Simulation summary

[PBE] InGa4N5 (space group I-4): mean electron effective mass = 0.13 electron masses
[PBE] Ca3PCl3 (space group Pm-3m): mean electron effective mass = 0.44 electron masses
[PBE+D3] ordered Ga0.4Al0.6Sb (space group I-4m2), at 6 GPa: mean electron effective mass = 0.27 electron masses
[PBE] TiSiO4 (space group I4_1md), +1.5% biaxial strain in the (100) plane: mean electron effective mass = 2.10 electron masses